First-principles data

crystal, space group, system, method, remark, result
CdWN2, P63/mmc, on the lattice of ZnWN2, HSE06 hybrid DFT, -, elastic modulus C13 335.0 GPa; elastic modulus C33 764.7 GPa; elastic modulus C44 170.7 GPa; ν_VRH 0.328; longitudinal sound speed in the polycrystalline material 7.198 km/s; isotropic aggregate VS 3.640 km/s
CaVMnP2, I-4m2, -, rVV10, doubtful: it relaxed to a cell whose proportions differ from the given one's by over 8%, incompressibility 68 GPa